Simulation summary

With DFT-PBEsol, we obtain for a neutral Al vacancy (next to 8 Ag and 4 Al) in Ag2Al5 in I4/mmm (35-atom cell) (remark: doubtful) an average DOS within approximately ±0.4 eV of the Fermi level of 0.330 states/eV per atom.

With DFT-r2SCAN, we obtain for the Br_Te defect in orthorhombic Cu2CdGeSe2Te2 in Fmm2 (site fraction 1/8) an average DOS within approximately ±0.4 eV of the Fermi level of 0.301 states/eV per atom.

With optB88-vdW, we obtain for the As_Sn defect in rhombohedral AuCu5Sn6 in R-3 (site fraction 1/12) an average DOS within approximately ±0.4 eV of the Fermi level of 0.346 states/eV per atom.

Calculations on the neutral Ni_Ge defect in tetragonal ordered LaNiGe0.5Si0.5 in P4mm (cell size N_atoms = 24) with DFT-HSE06 yield an average DOS within approximately ±0.4 eV of the Fermi level of 0.548 states/eV per atom.

Calculations on the Cu_Zn defect (8-fold site) in hexagonal BaMg6Zn4 in P-6m2 (site fraction 1/12) with DFT-PBEsol yield an average DOS within approximately ±0.4 eV of the Fermi level of 0.432 states/eV per atom.

With DFT-PBEsol, we obtain for MnFeNi2 in P4/mmm an average DOS within approximately ±0.4 eV of the Fermi level of 1.022 states/eV per atom and a maximum local spin moment of 2.771 μ_B.

With r2SCAN-L, we obtain for a neutral Si vacancy (next to 4 Hf, 4 Si and 1 Ti) in HfTiNbSi6 in Cm (36-atom cell) an average DOS within approximately ±0.4 eV of the Fermi level of 0.595 states/eV per atom.

Calculations on a neutral La vacancy in Ba2La4As3N2 in I4/mmm (33-atom cell) with DFT-PBEsol yield an average DOS within approximately ±0.4 eV of the Fermi level of 0.106 states/eV per atom.

Calculations on tetragonal La4YCu5 in P4/mmm with r2SCAN+rVV10 yield an average DOS within approximately ±0.4 eV of the Fermi level of 0.871 states/eV per atom.

Calculations on the neutral V_Zr defect (17-fold site) in trigonal Zr5Sb3S in P-31m (cell size N_atoms = 54) with DFT-PBEsol yield an average DOS within approximately ±0.4 eV of the Fermi level of 0.553 states/eV per atom.

With DFT-r2SCAN, we obtain for orthorhombic Sc8MnFeCu6 in Fmmm an average DOS within approximately ±0.4 eV of the Fermi level of 0.799 states/eV per atom, a spin polarisation near the Fermi level of -16.63 %, a maximum local spin moment of 3.805 μ_B and a mixing energy relative to Sc4FeCu3 and Sc4MnCu3 in the Pmmm structure of -11.19 meV atom⁻¹.

Calculations on Ca2Sc3Se6 in C2/m with SG4 yield an average DOS within approximately ±0.4 eV of the Fermi level of 0.314 states/eV per atom.